First-principles data

* Zn3SnMo4O16 (space group Cm): DFT (r2SCAN) net moment 0.00 μB per atom
* NaCo2Si4 (space group R-3m): DFT (r2SCAN) net moment 0.00 μB per atom
* monoclinic KAlTiGeO$_6$ (space group C2, no. 5): DFT (r2SCAN) net moment 0.00 μB per atom
* tetragonal NaSrSiTe (space group P$\bar{4}$, no. 81): r²SCAN+rVV10 net moment 0.00 μB per atom
* orthorhombic Hf$_3$NiSb$_7$ (space group Pnma, no. 62): DFT (r2SCAN) net moment 0.00 μB per atom
* rhombohedral LiZnInS$_3$ (space group R3m, no. 160): DFT (r2SCAN) net moment 0.00 μB per atom
* orthorhombic MoBeSi (space group Pnma, no. 62): DFT (r2SCAN) net moment 0.00 μB per atom
* monoclinic Y$_5$Ta$_2$O$_{12}$ (space group C2/m, no. 12): r²SCAN+rVV10 net moment 0.00 μB per atom
* monoclinic Hg$_3$Cd$_8$MoTe$_8$Se$_4$ (space group Cm, no. 8): r²SCAN+rVV10 (remark: the magnetic order is undecided) net moment 0.17 μB per atom
* monoclinic Cs$_3$Li$_2$GeAsP$_2$ (space group C2/m, no. 12): rev-vdW-DF2 net moment 0.00 μB per atom
* MnV2O4 (space group Fd-3m): DFT (r2SCAN) (remark: the magnetic order is undecided) net moment 0.43 μB per atom [lab value: saturation moment per atom = 0.293 μB (spinel)]
* cubic LiMoF$_7$ (space group P2$_1$3, no. 198): r²SCAN+U+rVV10 net moment 0.00 μB per atom
* orthorhombic ordered W$_{0.5}$Mo$_{0.5}$As$_2$Te$_2$ (space group Pmma, no. 51): optB86b-vdW net moment 0.00 μB per atom
* rhombohedral Mg$_2$In$_2$Se$_5$ (space group R3m, no. 160): r²SCAN+rVV10 net moment 0.00 μB per atom
* tetragonal ordered Mg$_{0.2}$Hg$_{0.4}$Cd$_{0.4}$Te (space group I$\bar{4}$m2, no. 119): r²SCAN+rVV10 net moment 0.00 μB per atom
* tetragonal NaCuAl$_2$Si (space group P4/nmm, no. 129): DFT (r2SCAN) net moment 0.00 μB per atom
* CuPt-ordered Ga$_{0.5}$Al$_{0.5}$As: hybrid DFT (HSE06) net moment 0.00 μB per atom
* Ca3LaO4 (space group Pm-3m): DFT (r2SCAN) net moment 0.00 μB per atom
* LaPSe4 (space group P21/m): HSE06+D3 net moment 0.00 μB per atom
* monoclinic Tl$_3$In$_3$Al$_2$S$_8$ (space group Cc, no. 9): r²SCAN+rVV10 net moment 0.00 μB per atom
* monoclinic Ti$_2$Cr$_2$C$_3$ (space group C2/m, no. 12): DFT (r2SCAN) net moment 0.00 μB per atom
* monoclinic La$_5$LuYSc$_3$Al$_5$SiO$_{23}$N (space group C2, no. 5): hybrid DFT (HSE06) net moment 0.00 μB per atom
* LiAsO3 (space group Pnna): r²SCAN+rVV10 net moment 0.00 μB per atom
* monoclinic Fe$_5$Ni$_4$ (space group C2/m, no. 12): DFT (r2SCAN) net moment 1.87 μB per atom
* tetragonal Cs$_2$Li$_2$Cu$_2$Te$_3$ (space group I$\bar{4}$m2, no. 119): HSE06+D3 net moment 0.00 μB per atom
* Li2CdGeSeS3 (space group Pmn2_1): HSE06+D3 net moment 0.00 μB per atom
* trigonal CoNiSn$_3$ (space group P$\bar{3}$m1, no. 164): DFT (r2SCAN) net moment 0.00 μB per atom
* HfAl2 (space group Fd-3m): DFT (r2SCAN) net moment 0.00 μB per atom
* monoclinic TaS$_3$ (space group C2/m, no. 12): r²SCAN+rVV10 net moment 0.00 μB per atom
* orthorhombic ordered NbPtIn$_{0.75}$Ga$_{0.25}$ (space group Pmm2, no. 25): r²SCAN+rVV10 net moment 0.00 μB per atom
* YThFeCo3Al2 (space group Pmma): DFT (r2SCAN) (remark: the magnetic order is undecided) net moment 0.88 μB per atom
* monoclinic NaCa$_5$Nb$_6$O$_{19}$ (space group C2, no. 5): DFT (r2SCAN) net moment 0.00 μB per atom